| formula | symmetry | system | functional | result |
|---|---|---|---|---|
| LiHgAsO4 | I-4, no. 82 | - | DFT-HSE06 | calculated energy gap 3.29 eV |
| AgIn2AsS2 | I-4m2, no. 119 | - | DFT-HSE06 | calculated minimum direct band gap 0.80 eV; calculated energy gap including spin-orbit interaction 0.77 eV |
| Ni2MnGa | I4/mmm, no. 139 | pH: 0 | DFT-r2SCAN | electrosorption potential of H in r2SCAN 0.63 V; hydrogen electrosorption valency γ (r²SCAN meta-GGA) 1.1; r2SCAN adsorption potential U_ads(*OH) -0.41 V; DFT-r2SCAN electrosorption valency of *OH -1.3 |
| pyrophanite (MnTiO3) | R-3 | (01-12) surface | the study of adsorption in HSE06 (starting from r²SCAN's structures) | hydrogen adsorption energy calculated with the HSE06 hybrid functional 0.25 eV |